| compound | symmetry | case | functional | calculated widest gap near the Fermi level [eV] | calculated gap between filled and empty levels [eV] | experimental value |
|---|---|---|---|---|---|---|
| β-Si₃N₄ | - | Se incorporated on the Si sublattice, 1 in every 12 substituted | DFT (LDA) | 1.502 | 1.502 | undoped Si3N4 (amorphous): band gap = 5.0 eV (approximate value) |
| HfSn₃S₄Se₄ | P3m1 | neutral missing Se atom (site 1 of 4), periodic cell with 36 atoms | DD-PBE0 | 0.921 | 0.921 | - |